BPrS3 (space group Pna2_1, No. 33) by r²SCAN (remark: signs depend on the cell's orientation) => piezoelectric coefficient d15 -9.8 pC/N, piezoelectric coefficient d24 -1.9 pC/N, piezoelectric coefficient d31 -5.4 pC/N, piezoelectric coefficient d32 0.0 pC/N, piezoelectric coefficient d33 3.2 pC/N
CuMg3Pt2Y3 (space group P-62m, No. 189) by PBEsol with spin–orbit coupling => ΔSC 0.048 meV, London penetration depth λL 70 nm, coherence length 1100 nm, γ (with electron-phonon mass enhancement) 23 mJ/(K² mol of formula units), D(EF) including both spins 0.76 per eV per atom, ħω_p 3.4 eV
pyrite P2Pt by HSE => high-frequency dielectric constant ε∞ 16.2, n 4.02, birefringence magnitude 0.000, normal-incidence reflectance below the band gap 0.362, electronic dipole polarizability 9.35 Å³ per formula unit
Ag2BaS4Ti (space group I222, No. 23), mobile holes (h⁺) by r2SCAN with spin–orbit coupling (remark: The undoped crystal's own electrons and holes change the coefficient by 10 μV/K or more up to 10¹⁸ per cm³ at 600 K and up to 10¹⁹ at 900 K, and the second set's often at heavier doping and lower temperature too. Those values hang on the gap, and on giving electrons and holes the same relaxation time. r2SCAN usually makes a gap too narrow. HSE06 gives these bands a gap of 1.25 eV) => S (900 K, doping 1e+18 cm⁻³) 284 uV/K, S (900 K, doping 1e+19 cm⁻³) 308 uV/K, S (900 K, doping 1e+20 cm⁻³) 151 uV/K